Computed values

1. [GaBr2(H2O)4]⁺ cation in water, octahedral, singlet: B3LYP-D4/C-PCM with 12 explicit outer waters mean distance from gallium to the coordinated bromine atoms 2.489 Å, average Ga–O distance to the coordinated water molecules 2.056 Å, number of solute–outer water hydrogen bonds with the solute as donor 8, number of HOH···solute hydrogen bonds from the outer waters 2